Simulation summary

- ScInSi2O7 (C2, monoclinic): GGA-PBE hole mass (harmonic mean over directions) 2.351 m_e
- YSc2In2N5 (Immm), +1% biaxial strain in the (100) plane: GGA-PBEsol hole mass (harmonic mean over directions) 0.420 m_e, energy relative to the unstrained cell 2.861 meV/atom, mean in-plane stress, positive in tension 3.864 GPa